Within PBEsol, CsKNa10As4 (#12) is found to have an average distance from Cs to its 8 nearest neighbors of 3.819 Å and an average distance from K to its 8 nearest neighbors of 3.801 Å.